Simulation summary

Sn$_8$Sb$_4$Br$_3$Cl (No. 166); SCAN (remark: doubtful: it includes the strain energy of another functional's geometry); Sn$_2$SbCl–Sn$_2$SbBr mixing energy (R-3m endmembers as reference): 1.905 meV atom⁻¹